Q: What does r²SCAN+rVV10 give for HBr-adsorbed a-Al2O3 (2.7 HBr/nm², initially bare surface) (cell area 1.11 nm²) (remark: a rebuilt layer, which a real surface needn't reach; from a provisional projection; one patch of a glass that a learned potential made)?
A: The initial-state average ICOHP of the back bonds to O left unbroken, for surface Al that gains 1 added Br neighbours is -6.51 eV and the mean ICOHP of the intact Al–O back bonds after modification, for surface Al bonded to 1 added Br is -5.28 eV.

Q: What does r²SCAN+rVV10 give for tetragonal SrTiO3(001) with TiO2 termination, initially bare, after exchange of 9.9 O/nm², each for 2 F (cell area 1.21 nm²) (remark: a rebuilt layer, which a real surface needn't reach; from a provisional projection; the slab may be too thin)?
A: The initial-state average ICOHP of the back bonds to O left unbroken, for surface Ti that gains 1 added F neighbours is -4.80 eV and the mean ICOHP of the intact Ti–O back bonds after modification, for surface Ti bonded to 1 added F is -4.80 eV.